Within spin-polarized r2SCAN+rVV10 on geometries relaxed without spin, a short-circuited SrRuO3/PbTiO3/SrRuO3 (001) capacitor with a tetragonal P4mm film and SrO-terminated electrodes (TiO2-terminated film of 17 cation planes under -2% biaxial strain, cubic perovskite SrRuO3 electrodes coherently strained to the film, sharp interfaces, monodomain) (remark: the same calculation in r2SCAN+rVV10 missed its lab check; sensitive to spin; carriers spilled into the film in r2SCAN+rVV10, so barriers and fields reflect a pinned band edge, not the interface; includes any change in the interface's bonding) is found to have an electron barrier change ΔΦ_n upon polarization switching (away from the electrode minus toward it) of 1.96 eV.

the elementary step CH3Cl* → CH3* + Cl* on the Ni-terminated (100) surface of δ-Ni2Si (axes b < a < c) was studied in rev-vdW-DF2 (remark: this method missed its lab check), where its activation barrier relative to the adsorbed reactant equals 0.70 eV and its E_TS − E(gas-phase reactant) equals -0.07 eV.

Within DFT-PBEsol, Ti substituting for Ni at the Σ3 (111)[1-10] symmetric tilt grain boundary in CsCl-type NiAl (one solute atom per 0.57 nm²) (remark: not checked against measurements) is found to have a min E_seg vs. substitutional solute in bulk NiAl (E_seg < 0: segregation favored) of -0.69 eV.

H_i near the a-Al2O3/a-SiO2 interface (z = 1.5 Å into a-SiO2 (z = 0 at interface 2), nearest bonded atoms 1 O at q = +1 and 1 Al at q = -1) was studied in DFT-HSE06 (remark: one site in one model; this method missed its lab check), where its isotropic H-1 hyperfine coupling constant of the atom with the largest spin density, charge state 0 equals 1321.4 MHz.